| compound | space group | method | result |
|---|---|---|---|
| Rb2PbO2 | P-1 | HSE06 with spin-orbit coupling | conduction-band density of states mass md* on the n-type side 0.89 m₀; calculated excess of the smallest direct bandgap over the fundamental bandgap 0.00 eV |
| Pr3Pt8Ga3 | C2/m | r²SCAN | E_f -1.02 eV atom⁻¹ |